First-principles data

Ga₄GeSb₂Te (I-4) | HSE06 | calculated band gap 0.89 eV